Calculated properties

Formula & Case & Theory & Remark & Standard Gibbs energy change at 25 °C [kJ/mol] \\
\hline
aqueous conversion of [Hf(C4H5NO4)(OH)2(H2O)3] (dodecahedral, singlet, ligand bound by 1 amine N and 2 carboxyl O) to [Hf(C4H5NO4)(OH)2(H2O)] (octahedral, singlet, ligand bound by 1 amine N and 2 carboxyl O) & balanced by liquid water; ligand, in any protonation state: iminodiacetate & r2SCAN-D4/SMD//B3LYP-D4 with no outer waters & not checked against measurements & -10.6 \\
aqueous conversion of [Sr(C4H4O6)(H2O)6] (square antiprismatic, singlet, ligand bound by 2 carboxyl O, protonated at alcohol O ×2) to [Sr(C4H4O6)(H2O)5] (square antiprismatic, singlet, ligand bound by 2 alcohol OH and 1 carboxyl O, protonated at coordinated alcohol O ×2) & balanced by liquid water; ligand, in any protonation state: L-tartrate & ωB97M-V/SMD//B3LYP-D4 with 12 explicit outer waters and a learned potential's vibrations & not checked against measurements; unsure by about 10 kJ/mol & 9.0 \\
the aqueous conversion of [TiO(C3H3O4)(H2O)3]⁺ (distorted octahedral, singlet, ligand bound by 2 carboxyl O, protonated at carboxyl O) to [Ti(C3H3O4)(OH)2(H2O)3]⁺ (octahedral, singlet, ligand bound by 1 carboxyl O, protonated at carboxyl O) & balanced by liquid water; ligand, in any protonation state: malonate & r2SCAN-D4/SMD//B3LYP-D4 with no outer waters & not checked against measurements & -9.6 \\